Computed values

With r2SCAN+rVV10, we obtain for Co diffusion along the coherent interface of Cu(111) with two sheets of h-BN (matched at 1:1 surface cells, rotated by 0°, BN strained by 0.7% and 0.7%) (remark: the same calculation in r2SCAN missed its lab check; an idealized interface) a substitutional Co energy relative to the most stable Co site there of 0.00 eV, a relative stability of the Co_Cu–V_Cu pair (energy above the most stable Co state there) of 0.97 eV and a ΔE_int for Co (interstitial or interstitialcy, relative to the most stable Co state there) of 1.00 eV.